Computed values

Sr3Ge2O7 in I4/mmm
functional: DFT-r2SCAN
density: 5.91 g/cm³
energy above competing phases: 69 meV/atom
cohesive energy: 5.31 eV/atom

KCa2LaF8 in I4/mmm
functional: DFT-r2SCAN
energy of formation: -4.1 eV/atom

Ga2AlN3 in Cmc21
functional: an optimally tuned hybrid (PBE-based)
tuned share of exact exchange at short range: 26.8 %
spread of the Wannier function that it's tuned on: 1.39 Å²

Ca5GeSi2(112) slab in I4/mcm
functional: DFT-r2SCAN
surface energy: 0.8 J/m2

HfSnO4 in Cmmm
functional: Kwant, on bands from HSE06 with spin-orbit coupling
remark: or less
peak forward tunnelling current: -6 log₁₀ of A/cm²
tunnelling current at a reverse bias of 0.3 V: -6 log₁₀ of A/cm²

BeCdGe2P4 in I-4
functional: DFT-r2SCAN
electronic permittivity by r2SCAN: 10.39

SnW2O8(100) slab in P2/c
functional: DFT-r2SCAN
surface energy: 0.5 J/m2

Rb2K12Se7 in P-6
functional: DFT-HSE06
theoretical least direct gap: 2.66 eV
theoretical band gap with spin-orbit coupling: 2.59 eV